Simulation summary

Formula; Symmetry; Case; Functional; Remark; net magnetic moment μ [Bohr magnetons per atom]
Co2Pt2NiAl; -; thin (010)-oriented layer, about 7 Å thick, orientation given in the ordered crystal's axes, with ruthenium in place of the outermost aluminum; PBEsol; -; 0.85
RuCoCuAl; F-43m; (110)-oriented surface, 6.1 Å thick film; HSE06; doubtful: the cell's symmetry or starting geometry may have kept it from a lower structure; 0.66